Simulation summary

Task: estimate the HSE06@PBE result for a lutetium dopant on an yttrium site in cubic Na3CaYSe4 (No. 215) (1 in every 4 substituted).
Answer: calculated largest Eg near the Fermi energy 3.370 eV and calculated energy separation between the highest filled and lowest empty states 3.370 eV

Q: What does optB88-vdW give for the (11-20) surface plane of rhombohedral CdSnAs2 (cadmium tin arsenide) (No. 166) (6.0 Å thick film) (remark: doubtful: it includes the strain energy of another functional's geometry)?
A: The surface energy is 0.7 J m-2.